DFT results

| Compound | Symmetry | Functional | Result |
|---|---|---|---|
| Hf2ZrNbO8 | P-42m | DFT-PBEsol | V/N 10.8 Å³/atom |
| HfWTi3C5 | R3m | DFT-r2SCAN | lattice parameter a 3.110 Å; length of lattice vector c 38.14 Å; mass per unit volume 8.824 g/cc; average nearest-neighbor distance ⟨d_NN⟩ 2.187 Å; min. Hf–1NN distance 2.257 Å; maximum distance from Hf to its first-shell neighbors 2.269 Å |
| ordered TaPdGe0.5Si0.5 | Pmc21 | vdW-DF2 | V/N 16.9 Å³/atom |
| Pd5AuC2 | C2 | DFT-PBEsol | enthalpy of formation 0.24 eV atom⁻¹ |